According to HSE06 hybrid DFT, an O vacancy with Mg in place of Hf beside it near the interface of amorphous HfO2 on amorphous SiO2 (0.3 Å into the amorphous HfO2 from interface 1) (remark: one site in one model; this method missed its lab check) has an isotropic 29Si hyperfine parameter at the most spin-polarized atom in charge state -1 of -989.6 MHz.
At the HSE06 hybrid DFT level, interstitial H near the interfaces of the Hf$_{0.5}$Zr$_{0.5}$O$_{2}$/SiO$_{2}$ stack on Si(001) (depth 0.7 Å in the amorphous SiO$_{2}$, from interface 2 (the first interface between SiO$_{2}$ and Hf$_{0.5}$Zr$_{0.5}$O$_{2}$), 1 O neighbours in charge state +1, 1 Hf in charge state -1) (remark: one site in one model; the H stays a proton, with its electrons on the stack's own atoms; this method missed its lab check) shows an isotropic 29Si hyperfine parameter at the most spin-polarized atom in charge state 0 of -783.6 MHz.
According to HSE06 hybrid DFT, an O vacancy near the SiO$_{2}$/Si$_{0.75}$Ge$_{0.25}$(110) interface, with Si$_{0.75}$Ge$_{0.25}$ strained to Si (z = 0.3 Å into a-SiO$_{2}$ (z = 0 at interface 1), bonding neighbors: 2 Si) (remark: one site in one model; this method missed its lab check) has an isotropic 29Si hyperfine parameter at the most spin-polarized atom in charge state -1 of -283.5 MHz.